GaSb in F-43m, in biaxial tension in (111), equal strains in the plane, free along its normal by r²SCAN → Ga-Sb bond length (most elongated bond) under a biaxial strain of 10% 2.851 Å, Ga-Sb bond length (most elongated bond) under a biaxial strain of 12% 2.894 Å, Ga-Sb bond length (most elongated bond) under a biaxial strain of 14% 2.938 Å, Ga-Sb bond length (most elongated bond) under a biaxial strain of 16% 2.982 Å, Ga-Sb bond length (most elongated bond) under a biaxial strain of 18% 3.027 Å, Ga-Sb bond length (most elongated bond) under a biaxial strain of 20% 3.070 Å